Simulation summary

r2SCAN gives the (110) surface of Ag2Al2Se3S in C2 a surface energy γ of 0.42 J m-2.